DFT results

MnCl₂(10-14), reaction MnBr2* → Mn vacancy + MnBr2(g) at a top Mn atom (originally bonded to 5 Cl), in-plane supercell area: 1.58 nm2 by rev-vdW-DF2//r2SCAN+rVV10 (remark: not checked against measurements) -> energy cost of releasing the etch product from the surface into the gas phase 2.32 eV
alpha-AlF₃ (01-12), 6-fold coordinated site, reaction Al(CH3)2* + F* → Al vacancy + AlF(CH3)2(g) at a top Al atom (originally bonded to 6 F), in-plane supercell area: 1.92 nm2 by rev-vdW-DF2//r2SCAN+rVV10 (remark: not checked against measurements) -> energy cost of releasing the etch product from the surface into the gas phase 3.49 eV
amorphous GaF₃, reaction Ga(PMe3)2* + 3 F* → Ga vacancy + GaF3(PMe3)2(g) at a top Ga atom (originally bonded to 5 F), in-plane supercell area: 1.39 nm2 by r2SCAN+rVV10 (remark: not checked against measurements; one site of one small amorphous model) -> energy cost of releasing the etch product from the surface into the gas phase 4.26 eV
NiCl₂(10-14) with one added NiCl₂ unit, reaction Ni(OCH3)2* → Ni(OCH3)2(g) at the added Ni atom (originally bonded to 4 Cl), in-plane supercell area: 1.44 nm2 by ωB97M-V//r2SCAN+rVV10 (remark: not checked against measurements) -> energy cost of releasing the etch product from the surface into the gas phase 2.50 eV
CoCl₂(10-14) with one added CoCl₂ unit, reaction Co(HCOO)2* → Co(HCOO)2(g) at the added Co atom (originally bonded to 4 Cl), in-plane supercell area: 1.49 nm2 by r2SCAN+rVV10 (remark: not checked against measurements) -> energy cost of releasing the etch product from the surface into the gas phase 2.16 eV
amorphous HfF₄, reaction Hf(C2H5)4* → Hf vacancy + Hf(C2H5)4(g) at a top Hf atom (originally bonded to 6 F), in-plane supercell area: 1.39 nm2 by r2SCAN+rVV10 (remark: not checked against measurements; one site of one small amorphous model) -> energy cost of releasing the etch product from the surface into the gas phase 1.53 eV
fluorine-terminated m-ZrO₂(-111) with a F surface density of 18.0 nm⁻², reaction Zr(PMe3)* + 4 F* → Zr vacancy + ZrF4(PMe3)(g) at a top Zr atom (originally bonded to 6 F; already out on the surface, 6.4 Å from its lattice site), reconstructed surface, 1.33 nm² cell by rev-vdW-DF2//r2SCAN+rVV10 (remark: not checked against measurements; a state may be metastable; the surface has many rebuilt forms, and lower ones may exist; the surface is metastable, as it has a lower form) -> energy cost of releasing the etch product from the surface into the gas phase 2.63 eV
SnF₄(001), reaction Sn(HCOO)2* + 2 F* → Sn vacancy + SnF2(HCOO)2(g) at a top Sn atom (originally bonded to 6 F), in-plane supercell area: 1.65 nm2 by rev-vdW-DF2//r2SCAN+rVV10 (remark: not checked against measurements) -> energy cost of releasing the etch product from the surface into the gas phase 2.83 eV
LaCl₃(10-10), reaction La(SCH3)2* + Cl* → La vacancy + LaCl(SCH3)2(g) at a top La atom (originally bonded to 8 Cl), in-plane supercell area: 1.96 nm2 by RPBE//r2SCAN+rVV10 (remark: not checked against measurements) -> energy cost of releasing the etch product from the surface into the gas phase 2.72 eV
YF₃(010) with one added YF₃ unit, reaction Y(acac)* + 2 F* → YF2(acac)(g) at the added Y atom (originally bonded to 6 F), in-plane supercell area: 1.66 nm2 by r2SCAN+rVV10 (remark: not checked against measurements) -> energy cost of releasing the etch product from the surface into the gas phase 3.14 eV
bare bixbyite Y2O3(111), reaction YCl3(THF)* + 3 H* (on O) → Y vacancy holding 3 H + YCl3(THF)(g) at a top Y atom (originally bonded to 5 O), 1.94 nm² cell by r2SCAN+rVV10 (remark: not checked against measurements; a state may be metastable) -> energy cost of releasing the etch product from the surface into the gas phase 6.64 eV
β-ZrF4(100) with one added ZrF4 unit, reaction Zr(OCH3)2* + 2 F* → ZrF2(OCH3)2(g) at the added Zr atom (originally bonded to 6 F), 1.54 nm² cell by r2SCAN+rVV10 (remark: not checked against measurements) -> energy cost of releasing the etch product from the surface into the gas phase 2.71 eV
amorphous ZrF4, reaction ZrI2* + 2 F* → Zr vacancy + ZrF2I2(g) at a top Zr atom (originally bonded to 6 F), 1.39 nm² cell by RPBE//r2SCAN+rVV10 (remark: not checked against measurements; one site of one small amorphous model) -> energy cost of releasing the etch product from the surface into the gas phase 0.43 eV
six-coordinated surface site of ScF₃(100), reaction Sc(py)2* + 3 F* → Sc vacancy + ScF3(py)2(g) (py = pyridine) at a top Sc atom (originally bonded to 6 F), in-plane supercell area: 1.62 nm2 by r2SCAN+rVV10 (remark: not checked against measurements; a state may be metastable; includes a rearrangement of the surface; the vacancy's form may be peculiar to r2SCAN+rVV10) -> energy cost of releasing the etch product from the surface into the gas phase 4.61 eV
SrF2(111), reaction Sr(en)* + 2 F* → Sr vacancy + SrF2(en)(g) (en = ethylenediamine) at a top Sr atom (originally bonded to 7 F), 1.29 nm² cell by rev-vdW-DF2//r2SCAN+rVV10 (remark: not checked against measurements) -> energy cost of releasing the etch product from the surface into the gas phase 5.67 eV
CuCl(110), reaction Cu(py)* + Cl* → Cu vacancy + CuCl(py)(g) (py = pyridine) at a top Cu atom (originally bonded to 3 Cl), in-plane supercell area: 1.60 nm2 by ωB97M-V//r2SCAN+rVV10 (remark: not checked against measurements; the whole slab distorted, so it may not be the real surface) -> energy cost of releasing the etch product from the surface into the gas phase 2.03 eV